Calculated properties

Formula & Symmetry & Case & Theory & Result \\
\hline
Sr2ZnWO6 & P21/c & gap: HSE06, wavelength: 589, thickness: 500 & an independent-particle absorption spectrum (r2SCAN, shifted to HSE06's gap) & calculated optical absorption edge minus bandgap 0.20 eV; polarization anisotropy of the absorption onset 0.07 eV; α(589 nm) 0.00 per μm; theoretical maximum solar cell efficiency for a film 500 nm thick 0.0 %; index of refraction at 589 nm 2.14; double refraction for 589 nm light 0.008 \\
hexagonal MgCo₆Ge₆ & P6/mmm & - & DFT-r2SCAN & D_calc 8.13 g cm⁻³; energy above the lowest-energy combination of other phases 50 meV/atom; energy of cohesion 4.18 eV/atom; density of states at the Fermi level 0.33 per eV per atom \\